Computed values

Formula, Symmetry, Case, Theory, Remark, Result, measured
rhombohedral ZnSiN2 (zinc silicon nitride), #160, -3% biaxial strain in the (0001) plane, GW (G0W0 from PBE), -, theoretical E_gap 2.0 eV, -
Cu (copper), -, -, DFT-LDA, doubtful, Hill-averaged shear modulus G_H 65.59 GPa; VRH-averaged elastic modulus E 177.5 GPa; elastic constant C11 246.2 GPa; elastic constant C12 178.8 GPa; elastic constant C44 102.2 GPa; Poisson's ratio (Hill) 0.353, "shear modulus 44 GPa (fcc), Young's modulus 124 GPa (bulk), C11 169 GPa (fcc), C12 123.9 GPa (single crystal, 293 K, adiabatic), C44 75.4 GPa (single crystal, 298 K, adiabatic), Poisson's ratio 0.35 (fcc, 293 K)"
NbSnS4, -, "sheet, -0.75% uniaxial strain in its plane, at right angles to a shortest lattice vector", DFT-LDA, -, theoretical E_gap 0.0 eV, -
trigonal Zn2PCl, #156, -, PET-OMAD-S+D3(BJ) (machine-learned potential), without LO-TO splitting, maximum zone-center phonon frequency (no LO-TO splitting) 381 1/cm, -